Computed values

surface reaction CH3CH2I* → CH3CHI* + H* on the (111) face of iridium at an initial methylcyclopentadienyl (MeCp) coverage of 1.9 nm⁻², cell cross-section 1.61 nm^2
functional: rev-vdW-DF2
remark: the barrier may be too high, as the path starts above the reactants' lowest state
d(C–H) at the transition state for the bond being cleaved: 1.27 Å
magnitude of the imaginary vibrational wavenumber at the saddle point, slab kept rigid: 355 1/cm
net Bader charge of the adsorbate at the transition state: 0.12 e
change in forward activation energy on including zero-point energy: -0.13 eV

dissociation of adsorbed CH3OH into adsorbed CH2OH and H on C2H5-precovered Ru(10-15) (5.9 C2H5 per nm²), cell cross-section 1.35 nm^2
functional: rev-vdW-DF2
remark: the layer has a lower arrangement that the search missed; the barrier may be too high, as the path starts above the reactants' lowest state; the layer rearranges into a higher form than its reference, and a lower one may exist; the search may have missed a lower arrangement of the layer
d(C–H) at the transition state for the bond being cleaved: 1.44 Å
magnitude of the imaginary vibrational wavenumber at the saddle point, slab kept rigid: 837 1/cm
net Bader charge of the adsorbate at the transition state: -0.17 e
change in forward activation energy on including zero-point energy: -0.18 eV